Calculated properties

r²SCAN run on Cs3C14 (C2/m) finished: total magnetic moment per atom = 0.00 μB per atom
r²SCAN+U run on NiTa2O6 (P42/mnm) finished: total magnetic moment per atom = 0.00 μB per atom
r²SCAN run on MnRh2Ga2Al2 (R-3m) finished: total magnetic moment per atom = 0.00 μB per atom
r²SCAN+rVV10 run on hexagonal CsHf3N5Zr (P63mc) finished: total magnetic moment per atom = 0.00 μB per atom
PBEsol run on ScZr3C3Br2 (P2/m) finished: total magnetic moment per atom = 0.00 μB per atom
r²SCAN run on hexagonal Co10Sb3 (P63/mmc) finished: total magnetic moment per atom = 1.33 μB per atom
r²SCAN+rVV10 run on orthorhombic AgCaClS (Pnma) finished: total magnetic moment per atom = 0.00 μB per atom
r²SCAN+rVV10 run on monoclinic NiP2S6Zn (Cc) finished: total magnetic moment per atom = 0.00 μB per atom